Calculated properties

Hf2Sn3Se10 [C2/m], sheet, 2L / HSE03 (remark: doubtful) / EA 6.02 eV
lithia (Li2O) [P4_2/mnm], (110) surface, 9.1 Å thick / DFT (r2SCAN) / EA 0.84 eV
Ge2Bi2S5 [P-3m1], sheet, 2L / rVV10 / EA 5.29 eV
AgCuTl2Cl6 [I4/mmm], (100) surface, 6.9 Å film / hybrid DFT (HSE06) (remark: doubtful: this k-mesh is coarse for a metal) / EA 6.12 eV
KCuTe (11-20) [P-6m2], 6.6 Å thick / DFT (LDA) / EA 2.83 eV
Mo4AlS8 (001) [I-4m2], 9.7 Å thick / hybrid DFT (HSE06) / EA 4.91 eV
HfZrSnS6, sheet / r²SCAN+rVV10 / EA 5.86 eV
PdTl2Br2Cl4 (100) [I4/mmm], 6.9 Å thick / vdW-DF-C09 / EA 6.08 eV
Si2C [I41/amd], (110) surface, 4.6 Å film / DFT (r2SCAN) / EA 5.22 eV
HfPt4S4Se6 [C2/m], sheet, 1 layer thick / N12 / EA 4.30 eV
MgHgS2 [Pna21], (010) surface, 8.1 Å film / HSE12s / EA 3.86 eV
RaAg2SiSe4 (001) [I222], 12.5 Å thick / DFT (r2SCAN) / EA 3.49 eV
3R-Lu2CCl2, sheet, 1 layer thick / rev-vdW-DF2 / EA 4.95 eV
strontium tungsten oxide (SrWO4) [Cmc2_1], (110) surface, 3.7 Å thick / BEEF-vdW / EA 2.13 eV
Cd3SeTe2 (010) [Cc], 6.7 Å thick / HISS / EA 3.55 eV
ordered HfS1.5Se0.5, sheet / hybrid DFT (HSE06) / EA 4.83 eV
RhAsTe [P213], (001) surface, 12.3 Å film / DFT-PBEsol / EA 4.70 eV
HgGaSbTe (11-20) [R3m], 4.4 Å thick / DFT-PBEsol / EA 3.85 eV
ordered Mg0.25Hg0.75Se0.25Te0.75 (11-20) [R3m], 11.3 Å thick / WC / EA 4.33 eV
cadmium(II) bromide (CdBr2) [P6_3mc], sheet, 1 layer thick / r²SCAN+D3(BJ) / EA 3.60 eV
geikielite (MgTiO3) [R-3], (10-11) surface, 16.7 Å film / HISS / EA 1.99 eV
CaLaAgSe3 (010) [P2_1/m], 8.3 Å thick / N12-SX / EA 3.16 eV
Pb4CdS5 (001) [I4/m], 11.7 Å thick / DFT (r2SCAN) / EA 2.81 eV
Pb4SnSe2Te3 (100) [I4mm], 8.9 Å thick / hybrid DFT (HSE06) / EA 3.70 eV